monoclinic HfO$_2$, carbon–tungsten defect pair (C$_\text{O}$–W$_\text{Hf}$)
functional: HSE06
remark: the host may rearrange around C_O–W_Hf(+8); C_O–W_Hf(+8) may not be converged; C_O–W_Hf can rearrange into a lower defect; the host may rearrange around C_O(+6); C_O(+6) may not be converged
binding energy (positive if they attract) (C_O(+6) + W_Hf(+2) → C_O–W_Hf(+8)): -2.53 eV